Calculated properties

rhombohedral GaAl2InO6 (space group R3, No. 146), neutral indium vacancy defect, 40-atom cell / DFT-r2SCAN / mean radial shift ⟨Δr⟩ of the defect's first neighbours (negative if inward): 0.091 Å / largest atomic shift in the host crystal: 0.236 Å
NiSi2 (space group Fm-3m), neutral Si vacancy, 24-atom cell / DFT-r2SCAN / mean radial shift ⟨Δr⟩ of the defect's first neighbours (negative if inward): 0.050 Å / largest atomic shift in the host crystal: 0.058 Å
rhombohedral AlGaNP (space group R3m, No. 160), neutral aluminum vacancy defect, 28-atom cell / DFT-PBE (remark: doubtful: the result may have an error that comes from the set-up or the analysis) / mean radial shift ⟨Δr⟩ of the defect's first neighbours (negative if inward): 0.133 Å
rhombohedral BaTiO3 (space group R3m), neutral Ti vacancy, 35-atom cell / DFT-PBEsol / mean radial shift ⟨Δr⟩ of the defect's first neighbours (negative if inward): 0.218 Å / largest atomic shift in the host crystal: 0.278 Å
tetragonal AlFe2Mo (space group I4/mmm, No. 139), neutral aluminum antisite on the molybdenum site, 32-atom cell / DFT-r2SCAN / mean radial shift ⟨Δr⟩ of the defect's first neighbours (negative if inward): 0.014 Å / largest atomic shift in the host crystal: 0.015 Å
orthorhombic ordered Hf0.5Zr0.5Si (space group Pmn21, No. 31), neutral silicon vacancy defect (next to 4 Hf, 2 Si and 3 Zr), 32-atom cell / DFT-PBEsol / mean radial shift ⟨Δr⟩ of the defect's first neighbours (negative if inward): -0.023 Å / largest atomic shift in the host crystal: 0.099 Å
In6As5Sb (space group P3m1), neutral In vacancy (site 1 of 6), 36-atom cell / DFT-PBEsol / mean radial shift ⟨Δr⟩ of the defect's first neighbours (negative if inward): -0.351 Å / largest atomic shift in the host crystal: 0.474 Å
rhombohedral AlIn2ScO6 (space group R3, No. 146), neutral indium antisite on the aluminum site, 40-atom cell / DFT-PBEsol / mean radial shift ⟨Δr⟩ of the defect's first neighbours (negative if inward): 0.166 Å / largest atomic shift in the host crystal: 0.200 Å
In2Ga3PAs4 (space group Cm), neutral Ga vacancy (site 1 of 3), 30-atom cell / DFT-PBEsol / mean radial shift ⟨Δr⟩ of the defect's first neighbours (negative if inward): -0.241 Å / largest atomic shift in the host crystal: 0.307 Å
Sc2In2AlN5 (space group R3m), neutral In-on-Al antisite, 40-atom cell / DFT-PBEsol / mean radial shift ⟨Δr⟩ of the defect's first neighbours (negative if inward): 0.110 Å / largest atomic shift in the host crystal: 0.115 Å
Sr3Ca2O5 (space group C2/m), neutral O vacancy (next to 1 Ca and 5 Sr), 30-atom cell / DFT (LDA) / mean radial shift ⟨Δr⟩ of the defect's first neighbours (negative if inward): 0.056 Å / largest atomic shift in the host crystal: 0.095 Å
trigonal ZnCdMgO3 (space group P-3m1, No. 164), neutral oxygen vacancy defect (next to 6 Mg), 48-atom cell / DFT-PBE / mean radial shift ⟨Δr⟩ of the defect's first neighbours (negative if inward): 0.100 Å / largest atomic shift in the host crystal: 0.101 Å
monoclinic ZnMg2O3 (space group Cc, No. 9), neutral zinc vacancy defect, 36-atom cell / DFT-PBEsol / mean radial shift ⟨Δr⟩ of the defect's first neighbours (negative if inward): 0.219 Å / largest atomic shift in the host crystal: 0.309 Å
monoclinic Si5C3Ge2 (space group Cm, No. 8), neutral carbon vacancy defect (site 3 of 3), 30-atom cell / DFT-r2SCAN / mean radial shift ⟨Δr⟩ of the defect's first neighbours (negative if inward): -0.259 Å / largest atomic shift in the host crystal: 1.424 Å
rhombohedral SnPbCd2Li4 (space group R-3m, No. 166), neutral lithium vacancy defect (14-fold site), 32-atom cell / DFT-PBE / mean radial shift ⟨Δr⟩ of the defect's first neighbours (negative if inward): -0.054 Å / largest atomic shift in the host crystal: 0.241 Å
rhombohedral In2AgLi2 (space group R3m, No. 160), neutral lithium antisite on the silver site, 35-atom cell / DFT-r2SCAN / mean radial shift ⟨Δr⟩ of the defect's first neighbours (negative if inward): 0.019 Å / largest atomic shift in the host crystal: 0.156 Å
orthorhombic Mo3PtSe8 (space group Pmm2, No. 25), neutral selenium vacancy defect (site 1 of 4), 24-atom cell / rVV10 / mean radial shift ⟨Δr⟩ of the defect's first neighbours (negative if inward): 0.012 Å / largest atomic shift in the host crystal: 0.175 Å
orthorhombic AlGa2N3 (space group Imm2, No. 44), neutral nitrogen vacancy defect (next to 2 Al and 2 Ga), 30-atom cell / DFT-PBEsol / mean radial shift ⟨Δr⟩ of the defect's first neighbours (negative if inward): -0.045 Å / largest atomic shift in the host crystal: 0.100 Å
novgorodovaite (CaCH2O3Cl), neutral chlorine vacancy defect, 32-atom cell / DFT-PBEsol / mean radial shift ⟨Δr⟩ of the defect's first neighbours (negative if inward): 0.158 Å / largest atomic shift in the host crystal: 0.262 Å
tetragonal Al5CuMoW (space group P4/mmm, No. 123), neutral copper vacancy defect, 32-atom cell / DFT-PBE / mean radial shift ⟨Δr⟩ of the defect's first neighbours (negative if inward): -0.021 Å / largest atomic shift in the host crystal: 0.025 Å
orthorhombic PdHfSi (space group Pnma, No. 62), neutral palladium vacancy defect, 24-atom cell / DFT-PBE / mean radial shift ⟨Δr⟩ of the defect's first neighbours (negative if inward): -0.035 Å / largest atomic shift in the host crystal: 0.099 Å
triclinic Al5GaP4Sb2 (space group P1, No. 1), neutral aluminum antisite on the antimony site (next to 3 Al and 1 Ga), 24-atom cell / DFT-r2SCAN / mean radial shift ⟨Δr⟩ of the defect's first neighbours (negative if inward): -0.065 Å / largest atomic shift in the host crystal: 0.112 Å
monoclinic ordered Ga0.8Al0.2As (space group Cm, No. 8), neutral arsenic vacancy defect (site 1 of 5), 30-atom cell / DFT-PBE / mean radial shift ⟨Δr⟩ of the defect's first neighbours (negative if inward): -0.222 Å / largest atomic shift in the host crystal: 0.438 Å
half-Heusler PtTiGe (space group F-43m, No. 216), neutral titanium vacancy defect, 24-atom cell / DFT-PBE / mean radial shift ⟨Δr⟩ of the defect's first neighbours (negative if inward): 0.004 Å / largest atomic shift in the host crystal: 0.043 Å